Cs2KYCl6 (Fm-3m): calculated and measured properties

Lattice constant a: lab: 11.128 Å (elpasolite (cubic K2NaAlF6 type), powder X-ray diffraction) | calculated: DFT (r2SCAN) 11.19 Å; DFT (PBEsol) 11.09 Å